freestanding (111)-oriented film of cubic HfO2 (P-43m, 5 cation layers thick), at -6% biaxial strain, bare, held to its symmetry
functional: r2SCAN+rVV10
remark: not checked against measurements; keeps its phase only while its symmetry is held
interlayer spacing between cation layers 1 and 2 (numbered from the positively polarized surface): 3.162 Å
interlayer spacing between cation layers 2 and 3 (numbered from the positively polarized surface): 3.247 Å
interlayer spacing between cation layers 3 and 4 (numbered from the positively polarized surface): 3.242 Å
interlayer spacing between cation layers 4 and 5 (numbered from the positively polarized surface): 3.238 Å

gaseous Si(OH)(OEt)2⁻, singlet, anion of: diethoxo(hydroxo)silicon
functional: ωB97X-D3(BJ)
Hirshfeld charge on Si: 0.00 e
Hirshfeld (stockholder) charge of coordinated OH: -0.28 e
least positive Hirshfeld charge on one ethoxo ligand: -0.37 e
most positive Hirshfeld charge on one ethoxo ligand: -0.36 e

the reaction SiCH3* + H* → CH4* + Si* on Si-terminated TaSi2(10-12)
functional: harmonic transition-state theory on RPBE//rev-vdW-DF2
lg(kf/s⁻¹) at 200 °C, site-normalised, unit coverages: -8.8
lg(kf/s⁻¹) at 300 °C, site-normalised, unit coverages: -4.9
lg(kf/s⁻¹) at 400 °C, site-normalised, unit coverages: -2.1
log10 of the site-normalized backward rate constant in s⁻¹ at unit coverages, 300 °C: -5.0

RhAl (rhodium aluminide) (Pm-3m), suspended (110)-oriented film, 0.63 nm in thickness,, 3 atomic planes, ordered array of 8 O adatoms per nm² on the upper surface, at 300 K, current flow in the [001] direction
functional: PBEsol on rescaled r2SCAN geometries
remark: not checked against measurements
ballistic electrical conductance per unit width with a rigid -0.2 eV shift of the Fermi level: 6.43 G₀/nm
ballistic electrical conductance per unit width with a rigid -0.1 eV shift of the Fermi level: 5.79 G₀/nm
ballistic electrical conductance per unit width with a rigid +0.1 eV shift of the Fermi level: 5.87 G₀/nm
ballistic electrical conductance per unit width with a rigid +0.2 eV shift of the Fermi level: 6.06 G₀/nm

α-gallium oxide (R-3c), Ga-site Zn, charge state -1, free-carrier scattering neglected, defect concentration 1 × 10²⁰ cm⁻³, directionally averaged
functional: PBEsol (partly with r2SCAN force constants) + T-matrix and Boltzmann transport
remark: the same calculation in r2SCAN missed its lab check on dopants that give free carriers
κL (300 K, defect mass perturbation only): 15.2 W/(m·K)

HNCO adsorbed on hydroxylated α-Al2O3(0001) with 15.3 × 10¹⁴ bridging OH per cm², molecular adsorbate, areal density 0.73 nm⁻²
functional: HSE06-D3//r2SCAN+rVV10
remark: not checked against measurements
E_ads (negative for stable adsorption): -0.69 eV

beta-Si3N4 (P63/m), Ti on Si's site next to a vacancy of N, charge -3, spin 1, on the N site with 3 Si at a mean 1.74 Å, about Cs symmetry, nucleus: Si with 4 N at 1.71 to 1.75 Å, 5.14 Å from the atom with the most spin, mean of 2 alike
functional: HSE06
remark: the ground state is unsure
net spin within the atom's Voronoi cell: 0.003 electrons
Ns↑ − Ns↓ in the atom's PAW sphere: 0.001 electrons
site-projected net spin of p character (PAW sphere): 0.001 electrons

gas-phase dissociation MeOCH2CH2OMe⁺ → CH3OCH2CH2O⁺ (as loosely held pieces) + CH3, parent molecule: 1,2-dimethoxyethane
functional: ωB97M-V//ωB97X-D3(BJ)
remark: not checked against measurements
dissociation energy at 0 K: 0.27 eV

gaseous Si(NEt2)2, name: bis(diethylamido)silicon
functional: ωB97M-V//ωB97X-D3(BJ)
change in cation energy upon geometry optimization from the neutral structure: -0.33 eV

the reaction Ir(C2H4)(CO)3* → Ir(CO)3* + C2H4* on Ir(111)
functional: harmonic transition-state theory on optB88-vdW//rev-vdW-DF2
remark: the same calculation in rev-vdW-DF2 missed its lab check on barriers; a ligand is bound by another atom than usual; an earlier saddle may be higher
log10 of the forward rate constant in s⁻¹ at 200 °C: 3.2
log10 of the forward rate constant in s⁻¹ at 300 °C: 5.1
log10 of the forward rate constant in s⁻¹ at 400 °C: 6.4

Ru in place of one Cu atom in the top plane of the Cu(110) surface
functional: BEEF-vdW on rescaled rev-vdW-DF2 geometries
remark: the same calculation in rev-vdW-DF2 missed its lab check on pure metals
substitution energy of Ru for Cu relative to bulk Ru and bulk Cu: 1.92 eV
ΔE_seg (this site minus the equivalent site at 3.7 Å depth): 1.06 eV

a-InGaO (In:Ga = 3:1), O atom (bonded to 3 In and 1 Ga; 2.91 Å from the defect) at an O vacancy holding one H (charge +1; as H on metal; the missing O was bonded to 1 In and 2 Ga; nearest metals Ga at 1.8 Å, Ga at 2.2 Å, In at 2.3 Å, In at 3.2 Å and Ga at 3.2 Å)
functional: r²SCAN
remark: not checked against measurements; a learned potential made the glass; without the cell's charged background, about 0.2 eV higher per unit of positive charge; with the core hole its sign may differ
initial-state chemical shift of the O 1s binding energy from its mean in the defect-free film: 0.48 eV
defect-induced initial-state shift in the O 1s binding energy of the same atom: 0.07 eV

fluorinated monoclinic HfO2(-111), with 18.3 F per nm², reaction Hf* + 4 F* + 4 SiBr4(g) → Hf vacancy + HfBr4(g) + 4 SiFBr3(g) at a top Hf atom (originally bonded to already come out onto the surface, 6.3 Å from its site, and has 6 F), in a rebuilt form of the surface, 1.31 nm² cell
functional: r2SCAN+rVV10
remark: this method missed its lab check on which materials etch; the surface has many rebuilt forms, and lower ones may exist; the surface is metastable, as it has a lower form
total reaction energy per atom removed: 1.41 eV

OH-terminated amorphous InGaZnO4 (6.9 OH nm⁻²), Cl atom (bonded to Ga of the surface) of reacted MoO2Cl2 (split into ClMoO2 (on O) and Cl (on Ga)), areal coverage of 0.86 per square nanometer
functional: PBEsol ΔSCF on r2SCAN+rVV10 geometries
remark: its lab check passed, but had no case like this; one small patch, and a learned potential made the glass; the surface is metastable, as it has a lower form; other products may be lower
binding energy Eb of the chlorine 2p3/2 level with respect to the vacuum level of the surface without adsorbates (calibrated to one measured line): 203.44 eV

amorphous In-Ga-Zn oxide (In:Ga:Zn = 2:2:1), O atom (bonded to 2 Ga and 2 Zn; 2.46 Å from the defect) at interstitial H (charge +1; as a hydroxyl; nearest metals Ga at 2.2 Å, Ga at 2.5 Å, Ga at 2.7 Å, In at 2.8 Å and Ga at 3.3 Å)
functional: LAK on r2SCAN geometries
remark: such values missed their lab check; a learned potential made the glass
¹⁷O C_Q: -2.68 MHz

Zn in place of one Si atom 4.9 Å below the Ni/Si-terminated NiSi(111) surface, axes b < a < c
functional: r2SCAN+rVV10 on rescaled rev-vdW-DF2 geometries
remark: the same calculation in rev-vdW-DF2 missed its lab check on pure metals
substitution energy of Zn for Si relative to bulk Zn and bulk Si: 0.65 eV